Task: estimate the HISS result for Hf2ZrVN4 (hafnium zirconium vanadium nitride) (space group Pmm2).
Answer: DOS near E_F (about ±0.2 eV) 0.325 states/eV per atom

Q: What does SOGGA give for In2S (space group R-3m)?
A: The DOS near E_F (about ±0.2 eV) is 0.340 states/eV per atom.

Q: What does rMS-RPBEl give for In3NPAs (space group P3m1)?
A: The DOS near E_F (about ±0.2 eV) is 0.113 states/eV per atom.

Task: estimate the vdW-DF-C09 result for Zr2NiSi (zirconium nickel silicide) (space group P2_1/m).
Answer: DOS near E_F (about ±0.2 eV) 0.986 states/eV per atom

Q: What does PBEsol give for ScZrNi2 intermetallic (space group P4/mmm) (lattice fixed to that of ScZrRu2)?
A: The DOS near E_F (about ±0.2 eV) is 0.983 states/eV per atom, the mean Fermi velocity ⟨v_F⟩ is 3.766 10⁵ m/s, the Drude plasma energy ħω_p averaged over directions is 5.253 eV, the ab-plane unscreened plasma frequency is 5.329 eV, the c-axis unscreened plasma energy is 5.097 eV and the ρ_0λ averaged over transport directions is 7.809 10⁻¹⁶ Ω m².

Q: What does LDA give for Sn3NbS2Se3 (space group P3m1)?
A: The DOS near E_F (about ±0.2 eV) is 0.356 states/eV per atom.

Task: estimate the LDA result for Ti4Ga3 intermetallic (space group P6/mmm).
Answer: DOS near E_F (about ±0.2 eV) 0.430 states/eV per atom

Q: What does optB88-vdW give for NbPt2 intermetallic (space group Immm) (lattice fixed to that of NbCo2)?
A: The DOS near E_F (about ±0.2 eV) is 0.500 states/eV per atom and the mean Fermi velocity ⟨v_F⟩ is 6.354 10⁵ m/s.

Q: What does optB88-vdW give for YVB4 (yttrium vanadium boride) (space group P6/mmm)?
A: The DOS near E_F (about ±0.2 eV) is 0.213 states/eV per atom.

Q: What does r2SCAN+rVV10 give for CdNbNi2 intermetallic (space group P4/mmm) (lattice fixed to that of CdNbPt2)?
A: The DOS near E_F (about ±0.2 eV) is 0.755 states/eV per atom.

Q: What does N12 give for Ba2Cu3S5 (barium copper sulfide) (space group Cmmm) ((001) plane strained biaxially by +2%)?
A: The DOS near E_F (about ±0.2 eV) is 0.357 states/eV per atom, the strain energy is 8.088 meV per atom and the avg. in-plane stress (+ = tension) is 2.891 GPa.

Task: estimate the LDA result for InPbTe (indium lead telluride) (space group R-3m).
Answer: DOS near E_F (about ±0.2 eV) 0.197 states/eV per atom